reaction Ru(dmbd)(CO)3* + O* → Ru(CH3C(CH2)C(CH2)CH2)(CO)3* + OH* on Ru(10-15), dmbd: 2,3-dimethylbutadiene
functional: harmonic transition-state theory on RPBE//rev-vdW-DF2
log10 of the forward rate constant in s⁻¹ (200 °C, per site at unit coverages): -5.6
log10 of the forward rate constant in s⁻¹ (300 °C, per site at unit coverages): -2.4
log10 of the forward rate constant in s⁻¹ (400 °C, per site at unit coverages): -0.1
log10 of the backward rate constant in s⁻¹ (300 °C, per site at unit coverages): 1.7